Calculated properties

Task: estimate the rev-vdW-DF2 result for the band of the Mo-Cl stretch of Cl bonded to Mo (mixed with the motion of the slab's own bonds; one mode per cell) at the reacting site after the step MoO2Cl2 → MoO2Cl* + Cl* on bare Si(100), with buckled dimers (p(2×2)) (1.2 nm² cell) (remark: not checked against measurements; the product may have lower forms; less sure, as it couples to atoms that were held).
Answer: infrared band strength per cell for out-of-plane polarisation 0.6 km/mol

Q: What does DFT (PBEsol) give for the band of the rock of NH2 bonded to Si (5 modes per cell) at the reacting site before the step N-H* + Hf(NEtMe)4 → N-Hf(NEtMe)3* + HNEtMe on β-Si3N4(0001) with 6.0 NH2 and 6.0 NH per nm² (1.5 nm² cell) (remark: not checked against measurements)?
A: The infrared band strength per cell for out-of-plane polarisation is 3.0 km/mol.

Q: What does r²SCAN+rVV10 give for the band of the rock of NH2 bonded to Si (mixed with the motion of the slab's own bonds; 3 modes per cell) at the reacting site before the step N-H* + Hf(NEtMe)4 → N-Hf(NEtMe)3* + HNEtMe on α-cristobalite SiO2(101) with 4.9 NH2 per nm² (1.6 nm² cell) (remark: not checked against measurements; one of several forms of this termination)?
A: The infrared band strength per cell for out-of-plane polarisation is 9.4 km/mol.

Task: estimate the rev-vdW-DF2 result for the band of the rock of NH2 bonded to N and Ru (mixed with the twist of NH2 bonded to N and Ru; one mode per cell) at the reacting site after the step N2H4 → NHNH2* + H* (N2H4 dissociates at a bond to H) on clean Ru(0001) (in-plane cell area of 1.0 nm²) (remark: not checked against measurements; the product may have lower forms).
Answer: infrared band strength per cell for out-of-plane polarisation 0.0 km/mol

Task: estimate the DFT (PBEsol) result for the band of the torsion of OH bonded to Ga (one mode per cell) at the reacting site after the step H2O(g) → OH* + H* (at two bonded surface atoms (bare Ga and bare N)) on clean GaN(10-10) (in-plane cell area of 1.3 nm²) (remark: not checked against measurements; the product may have lower forms; rough, from few k-points).
Answer: infrared band strength per cell, summed over the two in-plane axes 110 km/mol

Q: What does DFT (PBEsol) give for the band of the bend of OH bonded to two Hf (the highest in wavenumber of 3 such; one mode per cell) at the reacting site after the step O-H* + SiMe3(NMe2) → O-SiMe3* + HNMe2 on hydroxylated (001) face of monoclinic-phase HfO2 with bridge-bonded OH at an areal density of 7.6 nm⁻² (in-plane cell area of 1.1 nm²) (remark: not checked against measurements; the product may have lower forms)?
A: The infrared band strength per cell for out-of-plane polarisation is 0.2 km/mol.

Q: What does DFT (PBEsol) give for the band of the N-H stretch of NH bonded to Al and N (one mode per cell) at the reacting site after the step N2H4(g) → N2H3* + H* (at two bonded surface atoms (bare Al and bare N)) on clean AlN(10-10) (in-plane cell area of 1.2 nm²) (remark: not checked against measurements; the product may have lower forms; rough, from few k-points)?
A: The infrared band strength per cell, summed over the two in-plane axes is 1.7 km/mol.

Q: What does rev-vdW-DF2 give for the band of the umbrella of SiH3 bonded to Si (2 modes per cell) at the reacting site after the step Si2H6(g) → SiH3* + SiH3* (at the two atoms of one dimer (bare Si and bare Si)) on Si0.25Ge0.75(001)-(2×1) with all other surface sites capped by H (in-plane cell area of 2.5 nm²) (remark: not checked against measurements; the product may have lower forms)?
A: The infrared band strength per cell for out-of-plane polarisation is 190 km/mol.

Q: What does r²SCAN+rVV10 give for the band of the rock of SiH2 bonded to Si (mixed with the wag of SiH2 bonded to Si; one mode per cell) at the reacting site after the step Si2H6(g) → Si2H5* + H* (at the two atoms of one dimer (bare Si and bare Si)) on clean Si0.75Ge0.25(001)-2×1 (in-plane cell area of 2.4 nm²) (remark: not checked against measurements; this method's intensities are noisy on Si and Ge, and weak ones by twofold or more; the product may have lower forms)?
A: The infrared band strength per cell for out-of-plane polarisation is 12 km/mol.

Q: What does rev-vdW-DF2 give for the band of the wag of CH2 bonded to C and N (mixed with the umbrella of CH3 bonded to C; 3 modes per cell) at the reacting site after the step O-H* + Hf(NEtMe)4 → O-Hf(NEtMe)3* + HNEtMe on Ge(100)-(2×1):H,OH (one of each per dimer, OH at the same end of every dimer in a row) (in-plane cell area of 1.3 nm²) (remark: not checked against measurements; the product may have lower forms)?
A: The infrared band strength per cell for out-of-plane polarisation is 4.3 km/mol.